DFT results

crystal, symmetry, case, theory, result
K2CoS3, C2/m, -, r²SCAN, max. atomic moment 2.37 Bohr magnetons; J_s 0.00 T; min(E_non-FM) − E_FM -60 meV per magnetic atom
EuFe4Al8, I4/mmm, -, r²SCAN, magnetic moment per atom 0.07 Bohr magnetons per atom
TlB2F7, Pa-3, -, r²SCAN0, average volume per atom 15.0 Å^3/atom
Ba2Ca3AuBi3, P6_3/mcm, spin polarization neglected, r²SCAN, formation enthalpy -1.04 eV per atom